α-cristobalite SiO2(101) slab with single (Q3) silanols at a coverage of 4.9 nm⁻², Cl atom (in Cl2H2HfN; bonded to Hf; one of 2 alike) of the adsorbed product of the step O-HfCl3* + NH3 → O-HfCl2(NH2)* + HCl (earlier: HfCl4 binds at O-H and loses Cl as HCl), coverage 0.61 per nm² by r2SCAN ΔSCF on r2SCAN+rVV10 geometries (remark: not checked against measurements; the product may have lower forms) -> Cl 2p3/2 binding energy shift relative to Cl bonded to Hf in gas-phase HfCl4 -1.36 eV, Cl 2p3/2 XPS shift due to initial-state effects, relative to Hf-bound Cl in HfCl4 vapor -0.85 eV, Cl 2p3/2 final-state shift (screening part only) vs. Hf-bonded Cl in HfCl4(g) -0.51 eV
Mo(110) with half a monolayer of O adsorbed at three-fold hollows in a (2×1) pattern, Cl atom (in Cl2Ti; bonded to Ti, and to Mo of the surface) of reacted TiCl4 (split into Cl2Ti (on Mo and O) and 2 × Cl (on Mo)), coverage 0.89 per nm² by PBEsol ΔSCF on r2SCAN+rVV10 geometries (remark: not checked against measurements; other products may be lower) -> ΔEB(Cl 2p3/2) relative to Ti-bonded Cl in TiCl4 gas with the surface's pre-adsorption work function added -1.83 eV
adsorbate-free CoSi2(111) cut to expose an intact Si-Co-Si sandwich layer, Cl atom (in BCl2; bonded to B) of reacted BCl3 (split into BCl2 (on Co and Si) and Cl (on Co and Si)), coverage 0.91 per nm² by r2SCAN ΔSCF on r2SCAN+rVV10 geometries (remark: not checked against measurements; other products may be lower) -> ΔEB(Cl 2p3/2) relative to B-bonded Cl in BCl3 gas with the surface's pre-adsorption work function added -2.60 eV, initial-state Cl 2p3/2 chemical shift referenced to B-bonded Cl in the free BCl3 molecule, after adding the surface's pre-adsorption work function 0.05 eV, screening term in ΔEB(Cl 2p3/2) relative to B-bound Cl in BCl3(g), with the adsorbate-free work function φ added to the Fermi-referenced EB -2.65 eV
bare (100)-oriented silicon surface with asymmetric dimers in a primitive (2×2) pattern, Cl atom (bonded to S, and to Si of the surface; one of 2 alike) of intact adsorbed SOCl2, coverage 0.85 per nm² by PBEsol ΔSCF on r2SCAN+rVV10 geometries (remark: not checked against measurements; at best metastable, as a reacted form is lower; a bond of the surface opens; less sure, as electrons probably drifted into a level that the hole pulls down) -> Cl 2p3/2 binding energy shift relative to Cl bonded to S in gas-phase SOCl2 -2.19 eV
bare (010) surface of NiSi (space group Pnma, b < a and b < c), Cl atom (bonded to Hf) of intact adsorbed HfCl4, coverage 0.89 per nm² by r2SCAN ΔSCF on r2SCAN+rVV10 geometries (remark: not checked against measurements; the thin slab distorts; the surface is metastable, as it has a lower form) -> ΔEB(Cl 2p3/2) relative to Hf-bonded Cl in HfCl4 gas with the surface's pre-adsorption work function added -2.61 eV, initial-state Cl 2p3/2 chemical shift referenced to Hf-bonded Cl in the free HfCl4 molecule, after adding the surface's pre-adsorption work function -0.62 eV, screening term in ΔEB(Cl 2p3/2) relative to Hf-bound Cl in HfCl4(g), with the adsorbate-free work function φ added to the Fermi-referenced EB -1.99 eV
H/Ru(0001) (1 ML, fcc hollow), Cl atom (bonded to Ru of the surface) of reacted Cl2 (split into 2 × Cl (on Ru)), coverage 0.99 per nm² by PBEsol ΔSCF on r2SCAN+rVV10 geometries (remark: not checked against measurements; other products may be lower) -> Cl 2p3/2 binding energy plus the adsorbate-free surface's work function, minus the same level's binding energy for Cl bonded to Cl in gas-phase Cl2 -6.21 eV
bare α-Al2O3(0001), Cl atom (bonded to Hf, and to Al of the surface; Cl-Hf 2.59 Å, Cl-surface Al 2.27 Å; one of 2 alike) of intact adsorbed HfCl4, coverage 0.73 per nm² by r2SCAN ΔSCF on r2SCAN+rVV10 geometries (remark: not checked against measurements; at best metastable, as a reacted form is lower) -> Cl 2p3/2 binding energy shift relative to Cl bonded to Hf in gas-phase HfCl4 -1.50 eV, Cl 2p3/2 XPS shift due to initial-state effects, relative to Hf-bound Cl in HfCl4 vapor -0.63 eV, Cl 2p3/2 final-state shift (screening part only) vs. Hf-bonded Cl in HfCl4(g) -0.87 eV
a-InGaZnO4 with OH coverage of 6.9 nm⁻², Cl atom (in ClH2Si; bonded to Si) of reacted SiH2Cl2 (split into ClH2Si (on O) and Cl (on Ga)), coverage 0.86 per nm² by r2SCAN ΔSCF on r2SCAN+rVV10 geometries (remark: not checked against measurements; one small patch, and a learned potential made the glass; the surface is metastable, as it has a lower form; other products may be lower) -> Cl 2p3/2 binding energy shift relative to Cl bonded to Si in gas-phase SiH2Cl2 -1.87 eV, Cl 2p3/2 XPS shift due to initial-state effects, relative to Si-bound Cl in SiH2Cl2 vapor -0.66 eV, Cl 2p3/2 final-state shift (screening part only) vs. Si-bonded Cl in SiH2Cl2(g) -1.21 eV
bare RuAl(110), Cl atom (bonded to Nb, and to Ru of the surface; one of 4 alike) of intact adsorbed NbCl5, coverage 1.00 per nm² by RPBE ΔSCF on r2SCAN+rVV10 geometries (remark: not checked against measurements; at best metastable, as a reacted form is lower) -> chemical shift ΔEb of the Cl 2p3/2 photoelectron line against NbCl5 vapour (Cl on Nb, 2.27 Å from its non-hydrogen neighbour) once the substrate's work function before adsorption is added -2.80 eV
Ir(111) with a quarter monolayer of O adsorbed at fcc hollows in a (2×2) pattern, Cl atom (bonded to Ir of the surface; one of 3 alike) of reacted GeCl4 (split into ClGe (on Ir) and 3 × Cl (on Ir)), coverage 0.98 per nm² by RPBE ΔSCF on r2SCAN+rVV10 geometries (remark: not checked against measurements; other products may be lower) -> ΔEB(Cl 2p3/2) relative to Ge-bonded Cl in GeCl4 gas with the surface's pre-adsorption work function added -3.90 eV
amorphous HfO2 with 6.7 OH per nm², Cl atom (in Cl4MoO; bonded to Mo; one of 3 alike) of reacted MoOCl4 (split into Cl3MoO (on O) and Cl (on Hf)), coverage 0.84 per nm² by r2SCAN ΔSCF on r2SCAN+rVV10 geometries (remark: not checked against measurements; one small patch, and a learned potential made the glass; other products may be lower; less sure, as electrons probably drifted into a level that the hole pulls down) -> Cl 2p3/2 binding energy shift relative to Cl bonded to Mo in gas-phase MoOCl4 -2.82 eV, Cl 2p3/2 final-state shift (screening part only) vs. Mo-bonded Cl in MoOCl4(g) -0.94 eV
bare Cu(111), Cl atom (in Cl3MoO; bonded to Mo) of reacted MoOCl4 (split into Cl3MoO (on Cu) and Cl (on Cu)), coverage 1.14 per nm² by PBEsol ΔSCF on r2SCAN+rVV10 geometries (remark: not checked against measurements; other products may be lower; a charge-transfer final state, so the main line may lie higher) -> ΔEB(Cl 2p3/2) relative to Mo-bonded Cl in MoOCl4 gas with the surface's pre-adsorption work function added -3.07 eV